Simulation summary

Calculations on V_Ba in orthorhombic ordered BaSe0.8S0.2 (space group #71) (site 2a at 0 0 0) with r²SCAN+rVV10 with HSE06 band edges (remark: further charges may be stable) yield a transition level above valence band (+4/+2) of 0.07 eV, a transition level below conduction band (+4/+2) of 2.76 eV, a transition level above valence band (+2/-1) of 0.54 eV, a transition level below conduction band (+2/-1) of 2.29 eV, a transition level above valence band (-1/-2) of 0.83 eV and a transition level below conduction band (-1/-2) of 2.01 eV.
With HSE06 on a learned potential's paths, we obtain for interstitial Cu diffusion in hexagonal La3CuSiSe7 (space group #173) (ion charge: 1, path: the easiest) a migration barrier of 0.26 eV.
With HSE06, we obtain for the (001) surface of tetragonal ordered Mg0.5Hg0.5S (space group #115) (outermost layer half a plane of Hg, subsurface S, from the bulk band edges) an electron affinity of 4.46 eV.
With r2SCAN, we obtain for a neutral Ru vacancy in Y4RuCu3 (space group P4/mmm) (Ru-rich) a unrelaxed formation energy of 1.20 eV and a change of net moment of 0.0 μB.
With r²SCAN+rVV10 with HSE06 band edges, we obtain for H_i in cubic ordered Ga0.875Al0.125Sb (space group #216) (in the growth that favours it most) a formation energy with Fermi level in mid gap of 1.88 eV.
With r2SCAN, we obtain for tin dissolved at low concentration in orthorhombic Cr3B4 (space group #71) (remark: it replaces Cr; with a chemical potential of -0.64 eV for the replaced atom) a heat of solution from its element of 4.00 eV.
With r²SCAN with HSE06 band edges, we obtain for V_O in trigonal barium zinc oxide (BaZnO2) (space group #152) (in the growth that favours it most) (remark: further charges may be stable) a formation energy with Fermi level at valence band top (charge +2) of -3.04 eV, a formation energy with Fermi level at valence band top (charge +1) of -1.02 eV and a formation energy with Fermi level at valence band top (charge 0) of 1.35 eV.
Calculations on the (111) surface of Na2RuO3 (space group C2/c) (ending in O over O and Na3Ru) with r2SCAN yield an outer atoms move out from slab middle (O) of -0.17 Å.
With r²SCAN+rVV10, we obtain for the (100) surface of ZrSe2S (space group P21/m) (ending in Se over Zr, from the bulk band edges) an ionization potential of 5.50 eV.
With r2SCAN, we obtain for the (111) surface of Mg2SiO4 (space group Fd-3m) (ending in half a plane of Mg over 4 O, from the bulk band edges) an electron affinity of -1.42 eV.
With r²SCAN+rVV10, we obtain for C9H6CoN6O2 (space group C2/m) a layer thickness between outermost nuclei of 6.25 Å, a layer spacing in the crystal of 6.32 Å and a shortest contact between layers of 2.18 Å.
Calculations on the (010) surface of monoclinic Ca2MnVO6 (space group #11) (outermost layer 2 O, subsurface MnV, from the bulk band edges) with HSE06 yield an ionization potential of 7.18 eV.
With r²SCAN with HSE06 band edges, we obtain for F on S's site in GeSiS4 (space group I-4) a unpaired electrons (charge +1) of 0.00, a unpaired electrons (charge 0) of 1 and a unpaired electrons (charge -1) of 0.00.
With r2SCAN, we obtain for the (010) surface of monoclinic LaNiGa (space group #14) (outermost layer Ni, subsurface LaGa) a surface energy of 1.15 J/m².
With r²SCAN+rVV10, we obtain for tetragonal hafnium silicon selenide (HfSiSe) (space group #129) a states at Fermi level with spin-orbit coupling of 0.09 per eV per atom.
With HSE06, we obtain for a random alloy of CuAl0.625In0.375S2 (space group I-42d) a computed band gap of 2.17 eV.
Calculations on Ni_Al in tetragonal BaSr2AlO4F (space group #140) with DD-RSH-CAM yield a transition level above valence band (+1/0) of 0.87 eV, a transition level below conduction band (+1/0) of 7.00 eV, a transition level above valence band (0/-1) of 3.23 eV, a transition level below conduction band (0/-1) of 4.63 eV, a transition level above valence band (-1/-2) of 7.20 eV and a transition level below conduction band (-1/-2) of 0.66 eV.
With r²SCAN+rVV10 with HSE06 band edges, we obtain for Zn_Mg in rhombohedral ordered Mg0.5Zn0.5Se (space group #160) (in the growth that favours it most) a formation energy with Fermi level in mid gap of -0.06 eV.
Calculations on H_i in monoclinic AgCdAlTe3 (space group #8) with r²SCAN+rVV10 with HSE06 band edges yield a transition level above valence band (+1/-1) of 0.43 eV and a transition level below conduction band (+1/-1) of 0.90 eV.
With r²SCAN+rVV10, we obtain for monoclinic Ni2IrTe6 (space group #12) an exfoliation energy of 37.0 meV/Å², an exfoliation energy of 162 meV/atom, a layer states at Fermi level of 0.25 per eV per atom, a layer work function of 4.84 eV and a layer thickness between outermost nuclei of 2.89 Å.
With r²SCAN+rVV10 with HSE06 band edges, we obtain for Ni_Zn in zinc telluride (ZnTe) a transition level above valence band (0/-1) of 1.12 eV, a transition level below conduction band (0/-1) of 1.20 eV, a transition level above valence band (-1/-2) of 2.12 eV and a transition level below conduction band (-1/-2) of 0.19 eV.
With r2SCAN, we obtain for ruthenium dissolved at low concentration in cubic Mn2CoAl (space group #216) (remark: it replaces Co; with a chemical potential of -0.51 eV for the replaced atom) a heat of solution from its element of -0.93 eV.
Calculations on Nb on Ti's site in RbTiO(PO4) (space group Pna21) (site 4a at 0.13 0.5 0.57) with r²SCAN with HSE06 band edges yield a unpaired electrons (charge +1) of 0.00 and a unpaired electrons (charge 0) of 1.
With HSE06, we obtain for hexagonal indium(II) sulfide (InS) (space group #187) a computed layer band gap of 2.76 eV.